Simulation summary

gaseous MoCl4(OH), name: tetrachloro(hydroxo)molybdenum by ωB97M-V//ωB97X-D3(BJ) (remark: not checked against measurements) → first adiabatic ionization energy 9.22 eV, EA_v 3.80 eV, EA_adiab 4.17 eV, VDE (anion) 4.44 eV
gaseous PBr3, name: phosphorus tribromide by B2GP-PLYP-D3(BJ)//ωB97X-D3(BJ) (remark: not checked against measurements) → first adiabatic ionization energy 9.26 eV, EA_v 0.32 eV, EA_adiab 1.68 eV, VDE (anion) 3.51 eV
gaseous FeOF2, name: difluorooxoiron by B2GP-PLYP-D3(BJ)//ωB97X-D3(BJ) (remark: not checked against measurements; spin-contaminated; an electronic state is unsure; a ground state's spin is unsure) → first adiabatic ionization energy 11.49 eV
gaseous SnCl(CO), name: carbonylchlorotin by ωB97M-V//ωB97X-D3(BJ) (remark: not checked against measurements) → first adiabatic ionization energy 6.85 eV
gaseous SiCl3, name: silicon trichloride by PBE0-D3(BJ)//ωB97X-D3(BJ) → first adiabatic ionization energy 7.95 eV
gaseous Mo(C4H6)(CO), name: (butadiene)(carbonyl)molybdenum by CCSD(T)//ωB97X-D3(BJ) (remark: not checked against measurements; a ground state's spin is unsure) → first adiabatic ionization energy 6.73 eV, EA_adiab 0.93 eV, VDE (anion) 0.91 eV
gaseous IrI3, name: iridium triiodide by CCSD(T)//ωB97X-D3(BJ) (remark: not checked against measurements; a ground state's spin is unsure) → first adiabatic ionization energy 8.10 eV, EA_adiab 3.61 eV
gaseous VCl3(NMe2), name: trichloro(dimethylamido)vanadium by B2GP-PLYP-D3(BJ)//ωB97X-D3(BJ) (remark: not checked against measurements; the double hybrid and the other functionals disagree; spin-contaminated) → first adiabatic ionization energy 6.67 eV
gaseous TiF2(NH2), name: amidodifluorotitanium by CCSD(T)//ωB97X-D3(BJ) (remark: not checked against measurements) → first adiabatic ionization energy 8.11 eV, EA_v 0.49 eV
gaseous CFI2, name: fluorodiiodomethyl radical by ωB97M-V//ωB97X-D3(BJ) → first adiabatic ionization energy 7.65 eV
gaseous VEtCl2, name: dichloro(ethyl)vanadium by ωB97M-V//ωB97X-D3(BJ) (remark: not checked against measurements) → first adiabatic ionization energy 8.35 eV
gaseous PtOF, name: fluorooxoplatinum by B2GP-PLYP-D3(BJ)//ωB97X-D3(BJ) (remark: not checked against measurements; a ground state's spin is unsure; spin-contaminated) → first adiabatic ionization energy 11.17 eV